{"compound": "SnBiSbTe₄", "space_group": "P2₁/m", "system": "ultrathin sheet, 1 layer", "method": "rev-vdW-DF2", "mean distance to the nearest neighbour [Å]": 3.062, "height between the outermost atoms [Å]": 11.27, "lattice constant a [Å]": 4.374, "lattice constant b [Å]": 7.588}